Compound  Space group  Case  Functional  Electronic density of states near the Fermi level (within about 0.2 eV) [states/eV per atom]  Spin polarization near the Fermi level [%]  Maximum local spin moment [μB]
CsReCl6  R-3m  at 1 GPa  DFT (PBEsol)  0.550  98.97  1.093